DFT results

α-cristobalite SiO2(101) with 4.9 single silanols per nm², reaction O-AlEt2* + H2O2 → O-AlEt(OOH)* + C2H6 (co-reactant's ligand exchange; following O-H* + AlEt3 → O-AlEt2* + C2H6; the grafted Al is bonded to one O and one OH of the surface), 1.63 nm² cell | r²SCAN+rVV10 | ΔZPE‡ relative to the adsorbed pre-reaction complex: -0.14 eV | ΔE_ZPE of the TS, referenced to infinitely separated reactants: -0.06 eV | ZPE contribution to ΔE_rxn (separated products relative to separated reactants): 0.03 eV